First-principles data

RbCl(100) covered by TiO₂(100) [P4₂/mnm] by r2SCAN+rVV10 -> work of separation 0.31 J/m², shortest distance across 2.79 Å, interface dipole 0.86 eV
Al₀.₅Ga₀.₅As₀.₁₂₅P₀.₈₇₅–Al₀.₁₈₇₅Ga₀.₈₁₂₅P heterointerface grown on GaP(110) by HSE06 + SOC -> electron barrier from the first layer into the second 0.232 eV, hole barrier from the first layer into the second -0.052 eV, calculated first layer's gap 2.058 eV, calculated second layer's gap 2.237 eV
CrO₂(100) covered by NiS(112̄0) by r2SCAN+rVV10 -> work of separation 0.90 J/m², shortest distance across 1.58 Å, contact potential -1.12 eV
amorphous Ta₀.₆Al₀.₄O₂.₁/Si gate stack by r2SCAN with hybrid band edges (remark: a learned potential made the glass; this method failed its lab check) -> electron barrier 0.922 eV, hole barrier 4.327 eV
Hf(0001)/CaCO₃(101̄4) stack by r2SCAN+rVV10 -> spacing 1.63 Å
MnIr(110) covered by Zr₅Te₄(100) by r2SCAN+rVV10 -> work of separation 2.26 J/m², shortest distance across 2.54 Å, contact potential -1.39 eV
Hf in Ti at 700 K by DFT (r2SCAN) -> free energy of segregation to grain boundaries -0.147 eV, segregation energy at the deepest site -0.167 eV, volume added per dissolved atom 5.187 Å³
Pm-3m HfRu(111) on P63/mmc BaAgP(0001) by r2SCAN+rVV10 (remark: this method failed a lab check: work of separation) -> work of separation 2.15 J/m²